DFT results

Formula  Space group  Case  Method  ΔE_sub [eV]
Mg2TiRh4In  P4/mmm  Ga substituting for In, 1 in 4  DFT-PBEsol  -0.55